Computed values

compound  system  theory  closest N-Cu separation at the solute atom [Å]  Bader charge of the N solute [e]  V_Voronoi of the N solute [Å³]
N segregated at the Σ3 (112)[1-10] symmetric tilt grain boundary in fcc Cu  most stable site, one solute atom per 0.63 nm²  r2SCAN meta-GGA  1.95  -1.22  7.8